{"compound": "Ga2O3", "space_group": "Pbcn", "system": "+1% biaxial strain in the (010) plane, other dimensions held", "method": "hybrid DFT (HSE06)", "average nearest-neighbor distance [Å]": 1.942, "minimum first-shell distance around Ga [Å]": 1.942, "longest Ga bond length in the first coordination shell [Å]": 2.153}
{"compound": "Ti2BN", "space_group": "Cmcm", "system": "sheared by +0.75% between the [100] and [010] axes", "method": "DFT (r2SCAN)", "average nearest-neighbor distance [Å]": 1.954, "minimum first-shell distance around Ti [Å]": 2.002, "longest Ti bond length in the first coordination shell [Å]": 2.174}